Task: estimate the r2SCAN+rVV10 result for a surface Ge atom (bonded to Si and 3 Ge, and to W of the adsorbate; 1.7 Å below the adsorbate-free surface's top heavy atom) beside reacted WF6 (split into F5W (on Ge and Si) and F (on Si)) on p(2×2) asymmetric-dimer phase of clean Si0.5Ge0.5(100) (areal coverage of 0.82 per square nanometer) (remark: one random arrangement of the alloy; other products may be lower).
Answer: bonded Ge–Si distance 2.43 angstrom, shortest Ge–Ge bond length 2.47 angstrom, upper end of the Ge–Ge bond-length range 2.51 angstrom and distance from surface Ge to the bonded W atom of the adsorbate 2.91 angstrom